Crystal; Symmetry; Case; Method; Remark; Result
3R-MoS2; R3m; -; rev-vdW-DF2; -; "interlayer sliding barrier 1.90 meV/Å²; sliding barrier ΔE_slide (larger value if there are two inequivalent gaps) 1.90 meV/Å²"
Cu2HgSnSe3S; Cm, no. 8; -; r2SCAN+rVV10; -; "shear modulus 21 GPa; Young's modulus 58 GPa"
Be3Nb2N4; P63/mmc, no. 194; -; r²SCAN; -; average volume per atom 8.6 Å³ per atom
Li2FeAlO4; P2/m, no. 10; (10-1) face; r2SCAN+U; -; surface formation energy 0.96 J/m²
FeCo4Al3; P4/mmm; -; r²SCAN; -; "shear modulus 122 GPa; Young's modulus 299 GPa"
Li15CrO8; Cm, no. 8; -; r²SCAN; -; average volume per atom 8.1 Å³ per atom
Co6Zn2N; Fm-3m, no. 225; -; r²SCAN; the magnetic order is undecided; net spin moment 0.00 μ_B/atom
chromium aluminium carbide MAX phase; -; (10-12) face, spin-paired calculation; PBEsol; -; work function φ 4.13 eV
HfNb11N20; Pm; interstitial H; r²SCAN; -; change in total magnetic moment of the cell on adding one H atom 0.00 Bohr magnetons
Co2AlTe; I4/mmm, no. 139; -; r²SCAN; -; average volume per atom 17.0 Å³ per atom
Sn(NO3)4; P21/c, no. 14; -; r2SCAN+rVV10; -; "shear modulus 7 GPa; Young's modulus 19 GPa"
PdPtAg; P-3m1, no. 164; (0001) face, slab: large; r²SCAN; -; "adsorption energy E_ads of O at the r2SCAN level 2.29 eV; r2SCAN-calculated adsorption energy E_ads for OOH 4.01 eV; atomic oxygen adsorption energy minus OOH adsorption energy from the r²SCAN meta-GGA -1.72 eV"
PbMn2Ti3O12; P-421m, no. 113; element: O; r2SCAN+U; -; O vacancy formation energy E_vac at the surface 0.15 eV
Ru3Be; P63/mmc, no. 194; -; r²SCAN; -; K0 255 GPa
CuAl3PN5; C2221, no. 20; -; r²SCAN; -; "crystal density 4.07 g/cm3; formation energy with respect to competing phases 24 meV/atom; cohesion energy 5.31 eV per atom"
Pb2PtSn3O12; P2/c, no. 13; -; HSE06; -; "calculated min. direct gap 1.59 eV; bandgap calculated with spin–orbit coupling (SOC) 1.34 eV"